DFT results

Cd3Sn2ZnO6 (C2) by r2SCAN → softest optical mode frequency at q = 0 (negative if unstable) -86.62 cm⁻¹
orthorhombic ScTiNO2 (I212121, No. 24) by PBEsol → softest optical mode frequency at q = 0 (negative if unstable) -65.20 cm⁻¹, mean electronic dielectric constant ε∞ 8.377, polarization-averaged long-wavelength refractive index 2.894
tetragonal GdAuZn2Ga (I-4m2, No. 119) by r2SCAN → softest optical mode frequency at q = 0 (negative if unstable) 50.51 cm⁻¹
rhombohedral MgSnAsSb (R3m, No. 160) by PBEsol → softest optical mode frequency at q = 0 (negative if unstable) 42.58 cm⁻¹
trigonal La5YO9 (P3m1, No. 156) by r2SCAN → softest optical mode frequency at q = 0 (negative if unstable) 51.14 cm⁻¹, average lattice thermal conductivity at room temperature 2.369 W/(m·K), κL perpendicular to c at room temperature 2.460 W/(m·K), c-axis κ_lat at room temperature 2.186 W/(m·K), orientation-averaged phonon thermal conductivity at room temperature for isotopically pure material 2.369 W/(m·K)
monoclinic Sn3Ge2Pb7 (Cm, No. 8) by r2SCAN → softest optical mode frequency at q = 0 (negative if unstable) 13.73 cm⁻¹
RbNa2P (Pmmn), on the lattice of CsNa2P by PBEsol+D3(BJ) → softest optical mode frequency at q = 0 (negative if unstable) 58.95 cm⁻¹
tetragonal MoPtAl2 (P4/mmm, No. 123) by r2SCAN → softest optical mode frequency at q = 0 (negative if unstable) 113.1 cm⁻¹